Simulation summary

1. Co₆CuAu (P2/m): PET-OMat-S (machine-learned potential) shear modulus (Hill average) 76.04 GPa, Young's modulus (Hill average) 199.4 GPa, Poisson's ratio (Hill average) 0.311, longitudinal speed of sound in a polycrystal 5.109 km/s, transverse speed of sound in a polycrystal 2.675 km/s, elastic Debye temperature 389.2 K
2. Ag₂SnS₂Te (Imm2): PET-OMat-S (machine-learned potential) shear modulus (Hill average) 12.48 GPa, Young's modulus (Hill average) 34.07 GPa, Poisson's ratio (Hill average) 0.365, longitudinal speed of sound in a polycrystal 3.354 km/s, transverse speed of sound in a polycrystal 1.546 km/s, elastic Debye temperature 171.0 K
3. Ta₃GaC₂ (P6₃/mmc): PET-OMAD-S (machine-learned potential) shear modulus (Hill average) 111.9 GPa, Young's modulus (Hill average) 285.6 GPa, elastic constant C11 335.6 GPa, elastic constant C12 120.7 GPa, elastic constant C13 171.1 GPa, elastic constant C33 319.1 GPa
4. CuAlSe2 (Pmn21): SevenNet-0 (machine-learned potential) shear modulus (Hill average) 20.45 GPa, Young's modulus (Hill average) 54.71 GPa, Poisson's ratio (Hill average) 0.338, longitudinal speed of sound in a polycrystal 4.255 km/s, transverse speed of sound in a polycrystal 2.107 km/s, elastic Debye temperature 249.8 K